a mean-field microkinetic model on r2SCAN+rVV10//rev-vdW-DF2 (worse than guessing on published processes) predicts that thermal ALD of rhodium films on Rh(111) from Rh(CH2CHCH2)(CO)2, with O3 as the second reactant (doses: 10 Pa for 2 s then 100 Pa for 10 s, with 5 s purges) (remark: this model missed its lab check; depends on steps whose barriers are unknown; the model has no sink for the precursor's carbon, so any that stays limits growth; the slab's lower magnetic state isn't used; no growth of Rh, with solid RhO2 favoured; that may be false, as this functional puts deposition too far uphill) has a net areal density of Rh atoms added per cycle at 100 °C of 0.00 atoms/nm² and a net areal density of Rh atoms added per cycle at 200 °C of 0.00 atoms/nm².